Simulation summary

crystal, symmetry, case, theory, cell volume per atom [Å3/atom]
monoclinic Sc₅InYN₇, "Cm, No. 8", under biaxial strain of +1% in the (001) plane, PBEsol, 12.0
trigonal ordered In₀.₂₅Ga₀.₇₅S, "P3m1, No. 156", uniaxially strained by +1.5% along [11̄00], LDA, 21.6